r²SCAN predicts that a (102) slab of Eu1 Pt2 Si2 in I4/mmm has a specific surface energy of 1.14 J m-2.
r2SCAN+rVV10 gives the (021) surface of PdPtF8 in C2 (remark: may be polar) a specific surface energy of 0.51 J m-2.